First-principles data

When a 2D sheet of GeSb2Se2Te2 is calculated with LDA (remark: doubtful), the valence band maximum below the vacuum level is 5.80 eV.